Calculated properties

[rev-vdW-DF2//r2SCAN+rVV10] amorphous Si2N2O functionalized with NH2 at 1.7/nm², OH at 3.4/nm² and NH at 3.4/nm², reaction N-H* + AsH3 → N-AsH2* + H2, 1.18 nm² cell (remark: not checked against measurements; its edge-sharing tetrahedra may be unusually reactive; one patch of a glass that a learned potential made; the slab has a lower form): reaction energy to the adsorbed products, relative to the separated reactants = 0.39 eV, ΔE_rxn (separated reactants → separated products) = 0.39 eV, energy required to desorb the gaseous product = 0.00 eV
[rev-vdW-DF2//r2SCAN+rVV10] amorphous SiO2 with 4.1 Si-CH3 groups/nm², reaction HfCl4 → HfCl3* + Cl*, 1.45 nm² cell (remark: not checked against measurements; may include the release of crowding strain; one patch of a glass that a learned potential made; the slab may have a lower form): reaction energy to the adsorbed products, relative to the separated reactants = -1.31 eV
[rev-vdW-DF2] dissociation of adsorbed CH3CHCH into CH3CCH* and H* on Al-terminated θ-CuAl2(001) (remark: not checked against measurements): surface reaction energy ΔE, each adsorbate in its own cell = 0.64 eV
[optB88-vdW//r2SCAN+rVV10] bare WC(0001), ending in W, reaction SiMe3(NMe2) → SiC4H12N* + CH3* (SiMe3(NMe2) = (dimethylamino)trimethylsilane), 0.88 nm² cell (remark: not checked against measurements): E(adsorbed products) − E(separated reactants), with the surface annealed = -2.60 eV
[ωB97M-V//r2SCAN+rVV10] amorphous Si3N4 film surface with NH2 and NH site densities of 4.3 and 4.3 nm⁻², respectively, reaction Mo(CO)6 → Mo(CO)5* + CO at a full inhibitor layer of butanoic acid (bound by nPrCOOH + NH2* → C4H7O2* + NH3; 4.3 per nm²), less one molecule per cell,, 1.16 nm² cell (remark: not checked against measurements; its edge-sharing tetrahedra may be unusually reactive; one patch of a glass that a learned potential made; the separated products may be too high; the slab has a lower form): ΔE_rxn (separated reactants → separated products) = 0.74 eV
[HSE06-D3(BJ)//r2SCAN+rVV10] amorphous Ta2O5 with 4.7 OH per nm², reaction MoCl5 → MoCl4* + Cl* at a full inhibitor layer of aniline (bound by aniline + OH* → C6H6N* + H2O; 3.9 per nm²), less one molecule per cell,, 1.27 nm² cell (remark: not checked against measurements; a product has no bond to the surface, and might desorb; one patch of a glass that a learned potential made; the slab has a lower form): reaction energy to the adsorbed products, relative to the separated reactants = -1.04 eV
[r2SCAN+rVV10//rev-vdW-DF2] cleavage of hydrogen from surface-bound Si2H6, with SiH3SiH2 and H both staying adsorbed, on NiSi2(111) terminated by silicon (remark: not checked against measurements): surface reaction energy ΔE, each adsorbate in its own cell = -0.98 eV
[rev-vdW-DF2] the reaction SiCl(CH3)3* → Si(CH3)3* + Cl* on Ni(111) (remark: not checked against measurements): surface reaction energy ΔE, each adsorbate in its own cell = -0.74 eV
[optB88-vdW//rev-vdW-DF2] surface reaction CH3CH2OH_ads → CH2CH2OH_ads + H_ads on Rh(111) with 9.9 × 10¹⁴ cm⁻² of preadsorbed CO, 1.01 nm² cell (remark: not checked against measurements): surface reaction energy ΔE, each adsorbate in its own cell = 0.69 eV
[rev-vdW-DF2//r2SCAN+rVV10] OH-terminated amorphous HfO2 (6.7 OH nm⁻²), reaction O-H* + HfCl4 → O-HfCl3* + HCl at a full inhibitor layer of ethanethiol (bound by EtSH + OH* → C2H5S* + H2O; 3.3 per nm²), 1.19 nm² cell (remark: not checked against measurements; one patch of a glass that a learned potential made; the separated products may be too high): ΔE_rxn (separated reactants → separated products) = -0.45 eV
[optB88-vdW//r2SCAN+rVV10] H/Si(110) (1 H on each first-layer Si), reaction Si-H* + SiMe3(NMe2) → Si-NMe2* + SiHMe3 (SiMe3(NMe2) = (dimethylamino)trimethylsilane), 1.25 nm² cell (remark: not checked against measurements): reaction energy to the adsorbed products, relative to the separated reactants = -0.28 eV, ΔE_rxn (separated reactants → separated products) = 0.16 eV, energy required to desorb the gaseous product = 0.44 eV
[rev-vdW-DF2] Co(CH2CHCH2)* + H* -> Co* + CH3CHCH2* on cobalt(0001) (remark: this method puts whole depositions too far uphill): surface reaction energy ΔE, each adsorbate in its own cell = 0.14 eV
[r2SCAN+rVV10//rev-vdW-DF2] reaction Ru(chd)(CO)2* → Ru(chd)(CO)* + CO* on Ru(10-15), chd: 1,3-cyclohexadiene (remark: this method puts whole depositions too far uphill): surface reaction energy ΔE, each adsorbate in its own cell = -0.28 eV
[RPBE//rev-vdW-DF2] elementary step *RhCl(PF3)2 + *SiCl3 → *Rh(PF3)2 + *SiCl4 on the Si-terminated RhSi(011) surface (MnP structure, b < a < c) (remark: this method puts whole depositions too far uphill): surface reaction energy ΔE, each adsorbate in its own cell = 0.50 eV
[HSE06-D3(BJ)//r2SCAN+rVV10] OH-terminated amorphous TiO2 (4.1 OH nm⁻²), reaction [C4H9S]* + Ti(NMe2)4 → NMe2* + [C4H9S]Ti(NMe2)3 (Ti(NMe2)4 = tetrakis(dimethylamido)titanium) at a full inhibitor layer of butanethiol (bound by BuSH + OH* → C4H9S* + H2O; 2.7 per nm²), less one molecule per cell,, 1.46 nm² cell (remark: not checked against measurements; one patch of a glass that a learned potential made): ΔE_rxn (separated reactants → separated products) = 0.21 eV
[optB88-vdW//rev-vdW-DF2] the reaction CCCC* → 2 C2* on Al-terminated RuAl(100) (remark: not checked against measurements): surface reaction energy ΔE, each adsorbate in its own cell = -0.01 eV
[r2SCAN+rVV10//rev-vdW-DF2] the reaction MoF4* → MoF3* + F* on Si-terminated Mo5Si3(110) (remark: this method puts whole depositions too far uphill): surface reaction energy ΔE, each adsorbate in its own cell = -0.93 eV
[rev-vdW-DF2] dissociation step HI(a) → H(a) + I(a) on Ni2Si(100) (δ phase, Ni termination, b < a < c) (remark: not checked against measurements): surface reaction energy ΔE, each adsorbate in its own cell = -1.50 eV
[r2SCAN+rVV10//rev-vdW-DF2] cleavage of iodine from surface-bound SiI3OCH3, with SiI2OCH3 and I both staying adsorbed, on TaSi2(10-12) terminated by silicon (remark: not checked against measurements; the surface itself rearranges): surface reaction energy ΔE, each adsorbate in its own cell = -1.80 eV
[optB88-vdW//rev-vdW-DF2] CH3NHCH* dissociation to CH3NHC* + H* at the (110) surface of tungsten (remark: not checked against measurements): surface reaction energy ΔE, each adsorbate in its own cell = -0.58 eV
[r2SCAN+rVV10] amorphous WO3 with 4.1 OH per nm² (a model of tungsten's native oxide), reaction O-H* + MoO2(acac)2 → O-MoO(OH)(acac)2* (MoO2(acac)2 = bis(acetylacetonato)dioxomolybdenum), 1.46 nm² cell (remark: not checked against measurements; one patch of a glass that a learned potential made): reaction energy to the adsorbed products, relative to the separated reactants = -0.84 eV
[rev-vdW-DF2//r2SCAN+rVV10] clean (111) surface of Cu2O, ligand transfer O* + SF4 → O-SF3* + F*, which hands F to a top Cu atom (originally bonded to 1 O), 1.24 nm² cell (remark: not checked against measurements; its electronic state is in doubt; other bonds change too): reaction energy relative to the separated reactants = -1.90 eV
[HSE06-D3(BJ)//r2SCAN+rVV10] clean Y2O3(111) slab with the bixbyite structure, ligand transfer O* + SF4 → O-SF3* + F*, which hands F to a top Y atom (originally bonded to 5 O), 1.94 nm² cell (remark: not checked against measurements; the ligand ends on another atom): energy of reaction at the most stable site found, referenced to the separated reactants = -3.92 eV
[r2SCAN+rVV10] phosphosilicate glass with one P to eight Si (modelled as Si32P4O74), reaction P=O + HF → P(F)-OH of one molecule with one P=O bond, at one 1.46 Å bond picked for a low transition state, with the attacked P bonded to 4 O, and the double bond's O to 1 P (remark: this method missed its lab check on reaction energies; the glass is a bond-switching model): reaction energy relative to the gas-phase molecule and the pristine glass (negative = exothermic) = -0.19 eV
[r2SCAN+rVV10//rev-vdW-DF2] the reaction cyclo[CH(SiI3)CHCHCHCH]* → (Cp)* + SiI3* on Si-terminated tetragonal MoSi2(112) (remark: not checked against measurements; the surface itself rearranges): surface reaction energy ΔE, each adsorbate in its own cell = -0.33 eV
[r2SCAN+rVV10//rev-vdW-DF2] reaction Mo(NH2)(Cp)* → Mo(NH2)* + (Cp)* on Mo/N-terminated β-Mo2N(001) (remark: this method puts whole depositions too far uphill): surface reaction energy ΔE, each adsorbate in its own cell = 0.85 eV
[r2SCAN+rVV10//rev-vdW-DF2] Ir(CH2CHCH2)2(a) → Ir(CH2CHCH2)(CH2CHCH)(a) + H(a) on IrAl(110)-Al/Ir (remark: this method puts whole depositions too far uphill; a bond is so stretched that an adsorbate may be little more than its pieces): surface reaction energy ΔE, each adsorbate in its own cell = -1.01 eV
[rev-vdW-DF2//r2SCAN+rVV10] Re(0001) with 1.0 F per nm² on its terrace, etch step *ReF4 + *F → ReF5(g) (the Re is an adatom, and takes F from the terrace), 1.05 nm² cell (remark: not checked against measurements; the open-shell product is less sure): reaction energy to the separated products = 3.72 eV, ΔE_des of the gaseous product = 3.16 eV, desorption energy of the gas-phase product from its most stable adsorbed configuration found = 3.48 eV
[HSE06-D3(BJ)//r2SCAN+rVV10 with a ωB97M-V cluster correction] Ge(111) with a monolayer of H (one on each outermost Ge atom), etch step (*Ge)GeF3 + HF(g) → *GeH + GeF4(g) (HF breaking the last Ge-Ge back bond; once the site has reacted with 2 HF), 1.25 nm² cell (remark: not checked against measurements; may include the relief of strain in an etched pit; other bonds change too; the product probably lies well above its usual form): ΔE (separated reactants → separated products) = 1.29 eV
[RPBE//r2SCAN+rVV10] fluorinated α-Al2O3(1-102), with 8.2 terminal F and 8.2 bridging F per nm², etch step *AlF3 + *O + HF(g) + HF(g) → *AlF3-F + *O-H + HF(g) (HF splitting its H-F bond over AlF3 and O, with a second HF as the proton's relay), 1.22 nm² cell (remark: not checked against measurements; the surface is metastable, as it has a lower form): ΔE_rxn (separated reactants → separated products) = -0.78 eV
[r2SCAN+rVV10] amorphous SrTiO3, reaction Ti-O + H2O → Ti-OH + H-O of one molecule with one Ti-O bond, at one 1.8 Å bond picked for a low transition state, with the attacked Ti bonded to 5 O, and the leaving O to 1 Ti and 3 Sr at angles of 100°, 100° and 106° to the bond (remark: this method missed its lab check on reaction energies; a learned potential made the glass; other bonds change too; the search is unsure in glasses with a metal; the attacked bond doesn't fully break): reaction energy relative to the gas-phase molecule and the pristine glass (negative = exothermic) = -0.81 eV
[optB88-vdW//rev-vdW-DF2] elementary step cyclo[C(O)CHCHCHCHCHCHCH]* + O* -> cyclo[C(O)CCHCHCHCHCHCH]* + OH* on the Cu(111) surface (remark: not checked against measurements): surface reaction energy ΔE, each adsorbate in its own cell = 0.22 eV